Calculated properties

Task: estimate the r2SCAN+rVV10 result for (cyclopentadienyl)tris(dimethylamido)hafnium adsorbed on a full inhibitor layer of (dimethylamino)dimethyl(octyl)silane (bound by SiMe2(nOct)(NMe2) → SiC11H26N* + CH3*; 1.3 per nm²), less one molecule per cell, on clean (110) surface of tungsten (lateral cell area: 1.48 nm²) (remark: the inhibitors move aside, over an unknown barrier).
Answer: nearest-neighbour distance from the molecule's C to surface W 2.15 Å, Hf height of the precursor above the pristine layer's top heavy atom 0.5 Å and net QTAIM (Bader) charge of the adsorbed species -1.05 e

Task: estimate the rev-vdW-DF2//r2SCAN+rVV10 result for the reaction MoO2Cl2 → MoO2Cl* + Cl* at a full inhibitor layer of isopropanol (bound by iPrOH → C3H7O* + ½ H2; 5.0 per nm²) on TiN(100) (clean surface) (lateral cell area: 1.78 nm²) (remark: not checked against measurements; the top may be a constrained point on the way into the layer).
Answer: apparent activation energy relative to the separated reactants 0.26 eV and shift of the transition-state energy by the inhibitor, inhibited less uninhibited surface, each at its best site 3.52 eV

Task: estimate the transition-state theory on optB88-vdW//r2SCAN+rVV10 result for the reaction Mo(CO)2(NO)* + H2 → MoH(CO)2(NO)* + H* (with that H on an atom that held the fragment) on amorphous SiO2 with 4.1 OH per nm², carrying the product of O-H* + Mo(MeCp)(CO)2(NO) → O-Mo(CO)2(NO)* + MeCpH (1.45 nm² surface unit cell, gas-phase pressure of 10 Pa) (remark: not checked against measurements; one patch of a glass that a learned potential made; the slab has a lower form; with estimated vibrations).
Answer: log10 of the rate constant from the adsorbed state in s⁻¹ at 250 °C 3.6

Task: estimate the transition-state theory on ωB97M-V//r2SCAN+rVV10 result for H2 adsorbed on amorphous HfO2 with 6.7 OH per nm², carrying the product of O-H* + RuCp2 → O-Ru(C5H5)* + CpH (1.19 nm² cell, gas at 10 Pa) (remark: not checked against measurements; one patch of a glass that a learned potential made; the reference surface relaxed to a lower form).
Answer: log10 of the equilibrium fractional coverage by the intact molecule at 250 °C, ignoring reactions -8.6

Q: What does rev-vdW-DF2//r2SCAN+rVV10 give for tris(tert-butoxy)(hydroxy)silane adsorbed on a full inhibitor layer of aniline (bound by aniline → C6H6N* + ½ H2; 1.9 per nm²), less one molecule per cell, on clean (0001) surface of ruthenium (lateral cell area: 1.57 nm²) (remark: not checked against measurements)?
A: The molecular adsorption energy, E(surface + molecule) − E(surface) − E(molecule) is -1.51 eV.

Q: What does RPBE//r2SCAN+rVV10 give for the reaction Hf(MeCp)2Me2 → Hf(MeCp)Me2* + MeCp* (Hf(MeCp)2Me2 = dimethylbis(methylcyclopentadienyl)hafnium) on clean (111) surface of copper (lateral cell area: 1.48 nm²) (remark: r2SCAN+rVV10 missed its lab check on barriers; the saddle may be that of another motion)?
A: The ΔE‡ (from the adsorbed state) is 2.05 eV and the apparent activation energy relative to the separated reactants is 2.68 eV.

Task: estimate the transition-state theory on r2SCAN+rVV10 result for the reaction N-H* + Hf(NMe2)4 → N-Hf(NMe2)3* + HNMe2 (Hf(NMe2)4 = tetrakis(dimethylamido)hafnium) at a full inhibitor layer of benzoic acid (bound by PhCOOH + NH2* → C7H5O2* + NH3; 4.3 per nm²) on amorphous Si3N4 with 4.3 NH2 and 4.3 NH per nm² (1.16 nm² cell, gas at 10 Pa) (remark: not checked against measurements; from a constrained structure, not a true saddle; its edge-sharing tetrahedra may be unusually reactive; one patch of a glass that a learned potential made; the slab has a lower form; with estimated vibrations).
Answer: Arrhenius activation energy for reaction from the adsorbed state (250 °C) 7.92 eV, log10 A (s⁻¹), reaction from the adsorbed state, 250 °C 8.6, log10 of the rate constant from the adsorbed state in s⁻¹ at 250 °C -67.7 and decadic logarithm of the reaction probability per incident molecule at 250 °C -80.6